Calculations on the (001) surface of YCo2B2 (I4/mmm) with RPBE yield a DFT-RPBE adsorption energy E_ads of C of 2.06 eV, a DFT-RPBE CH3 adsorption energy of 0.07 eV and a RPBE adsorption energy difference ΔE_C − ΔE_CH3 of 1.99 eV.
Calculations on Pr3Cu3Sb4(1 1 0) (I-43d) with RPBE yield a DFT-RPBE adsorption energy E_ads of C of 3.06 eV.